Within r²SCAN, In_Hf near the a-HfO2/a-InGa3Zn2O8 interface (z = 5.7 Å into a-HfO2 (z = 0 at interface 2), bonding neighbors: 7 O) (remark: one site in one model; shallow levels aren't counted; includes a wider rearrangement of the stack) is found to have a stable charge state at the a-InGa3Zn2O8 VBM of 1 e and a defect charge state with the Fermi level at the conduction band edge of amorphous InGa3Zn2O8 of -1 e.